compound	symmetry	system	method	remark	electron affinity [eV]	lab value
O2 Sn1	No. 137	(100) surface plane, thickness t = 10.8 Å	LDA	-	6.8	O2 Sn1 (P42/mnm): electron affinity = 4.5 eV
Na1 Sb1 Se1 Te1	No. 160	(11-20) surface plane, thickness t = 6.3 Å	PBE+D3(BJ)	-	4.0	-
B1 N1	No. 187	2D sheet, thickness of 3 layers	LDA	-	1.8	B1 N1 (cubic, F-43m): electron affinity = -0.3 eV
Al3 Ga1 O6	No. 148	(11-20) surface plane, thickness t = 7.3 Å	PBEsol	-	4.5	-
zincite (ZnO)	-	(10-10) surface plane, thickness t = 8.4 Å	PBE+D4	-	4.8	electron affinity = 4.6 eV (single crystal, (10-10) face, sputtered and annealed, extrapolated to time zero after annealing, ARUPS)
Pd1 S2	No. 61	(010) surface plane, thickness t = 5.6 Å	PBEsol	-	4.9	-
Cs1 F1 La1 N1	No. 160	(11-20) surface plane, thickness t = 3.9 Å	PBE0@PBE	-	0.8	-
B1 PbSe	-	(110) surface plane, thickness t = 13.2 Å	PBE	-	3.7	PbSe (Fm-3m): electron affinity = 4.2 eV
Ga2SeS	-	sheet	LDA	doubtful	3.6	-
Al2 As5 Ga1 In2	No. 160	(11-20) surface plane, thickness t = 4.2 Å	PBE	-	3.6	-
S1 Se2 Te2 Zn5	No. 160	(11-20) surface plane, thickness t = 8.1 Å	AM05	-	3.2	-
3R-MoS2	-	2D sheet, thickness of 2 layers	PBEsol	doubtful	4.3	MoS2 (P63/mmc): electron affinity = 4 eV
alpha-SnO	-	2D sheet, thickness of 5 layers	PBE+D3(BJ)	-	4.0	SnO (P4/nmm): electron affinity = 3.8 eV (printed film about 4 nm thick, UPS)
In3 S1 Se2	No. 8	2D sheet, thickness of 2 layers	PBE+D3(BJ)	-	4.6	-
Al2Ga2Te2SeS	-	sheet	PBE+D3	doubtful	3.9	-
Bi1 Ge1 Sb1 Te4	No. 160	2D sheet, thickness of 2 layers	LAK	doubtful	5.1	-
rhombohedral GeTe	-	(11-20) surface plane, thickness t = 6.3 Å	HSEsol	-	4.4	GeTe (R3m): electron affinity = 4.2 eV (2e+20 carriers per cm³, from Al-Al2O3-GeTe junction, tunnelling)
Bi1 Sb1 Se1 Te2	No. 160	2D sheet, 1 ML	PBE+D3(BJ)	doubtful	4.4	-
Cu1 Ga1 Te2	No. 166	(11-20) surface plane, thickness t = 4.0 Å	PBEsol	-	3.7	-
wurtzite CdSe	P63mc	(10-10) surface, 7.4 Å film	HSE06@PBE	-	4.1	CdSe (P63mc): electron affinity = 4.95 eV (approximate value)
zinc blende MgSe	-	(110) surface plane, thickness t = 12.6 Å	PBEsol	-	3.6	-
AlGa2N3	Fmm2	sheet, 2 layers	LDA	-	3.5	-
Ge2 O6 Sn1	No. 15	(001) surface plane, thickness t = 5.3 Å	HSE06	-	5.2	-
MoSTe	R3m	sheet, 2 layers	LDA	doubtful	6.1	-